Calculated properties

TiMoCu2 in P-6m2 was studied in r2SCAN meta-GGA, where its average volume per atom equals 13.9 Å³ per atom.